According to r²SCAN, orthorhombic Zr6CuAu2 (Fmmm) has a modulus of rigidity (G) of 46 GPa and an elastic modulus of 123 GPa. At the PBEsol level, cubic LiIrIn2 (Fm-3m) shows a modulus of rigidity (G) of 43 GPa and an elastic modulus of 115 GPa. According to r²SCAN, Ni6Pd5Ge6 (I4/mmm) has a modulus of rigidity (G) of 45 GPa and an elastic modulus of 124 GPa. According to PBEsol, hexagonal TiTe (P-6m2) has a modulus of rigidity (G) of 66 GPa and an elastic modulus of 163 GPa. According to r²SCAN, hexagonal Ti5Sn2N4 (P-6m2) has a modulus of rigidity (G) of 105 GPa and an elastic modulus of 260 GPa. According to r2SCAN+rVV10, hexagonal La3BiN (P63/mmc) has a modulus of rigidity (G) of 28 GPa and an elastic modulus of 74 GPa. According to r²SCAN, orthorhombic Zr8Ge8Sb3AsTe4 (Cmm2) has a modulus of rigidity (G) of 58 GPa and an elastic modulus of 146 GPa. According to r²SCAN, tetragonal Ta4Si5As3 (P4mm) has a modulus of rigidity (G) of 116 GPa and an elastic modulus of 285 GPa. According to r²SCAN, GdAg7TiV7O8F32 (P1) has a modulus of rigidity (G) of 15 GPa and an elastic modulus of 39 GPa. According to r²SCAN, ZrBeSi (P63/mmc) has a modulus of rigidity (G) of 123 GPa and an elastic modulus of 288 GPa. At the r2SCAN+rVV10 level, Mg4CdTe5 (I-4) shows a modulus of rigidity (G) of 13 GPa and an elastic modulus of 36 GPa. According to r2SCAN+U, CoSiO3 (R-3) has a modulus of rigidity (G) of 98 GPa and an elastic modulus of 255 GPa. At the r²SCAN level, rhombohedral ScTaW2C4 (R-3m) shows a modulus of rigidity (G) of 218 GPa and an elastic modulus of 529 GPa. According to r²SCAN, cubic NaCu6Ta8O24 (Pm-3) has a modulus of rigidity (G) of 92 GPa and an elastic modulus of 241 GPa. According to r2SCAN+rVV10, rhombohedral HgZnGa3As3Se2 (R3m) has a modulus of rigidity (G) of 34 GPa and an elastic modulus of 88 GPa. At the r²SCAN level, cubic TlTaO3 (Pm-3m) shows a modulus of rigidity (G) of 117 GPa and an elastic modulus of 296 GPa. At the r2SCAN+rVV10 level, cubic CsNbO3 (Fd-3m) shows a modulus of rigidity (G) of 92 GPa and an elastic modulus of 227 GPa. At the r²SCAN level, rhombohedral Hf2N (R-3m) shows a modulus of rigidity (G) of 64 GPa and an elastic modulus of 172 GPa. At the r2SCAN+rVV10 level, tetragonal BaSe3 (P-421m) shows a modulus of rigidity (G) of 23 GPa and an elastic modulus of 58 GPa. At the r²SCAN level, hexagonal Ni8GaAl (P63/mmc) shows a modulus of rigidity (G) of 84 GPa and an elastic modulus of 222 GPa. According to r²SCAN, triclinic Mo5ReSbTe7 (P1) has a modulus of rigidity (G) of 19 GPa and an elastic modulus of 48 GPa. At the r2SCAN+D4 level, orthorhombic CuHf2Ge2Se6 (Pmn21) shows a modulus of rigidity (G) of 19 GPa and an elastic modulus of 49 GPa. According to r²SCAN, MoOsAlSi2 (I4mm) has a modulus of rigidity (G) of 132 GPa and an elastic modulus of 329 GPa. At the r²SCAN level, KAu4In2 (I4/mmm) shows a modulus of rigidity (G) of 15.4 GPa and an elastic modulus of 43 GPa.